First-principles data

ordered In₀.₆Al₀.₄P₀.₈Sb₀.₂ (Imm2) | r2SCAN | formation energy -0.42 eV per atom
LaYW2N6 (Amm2) | PBEsol | formation energy -1.04 eV per atom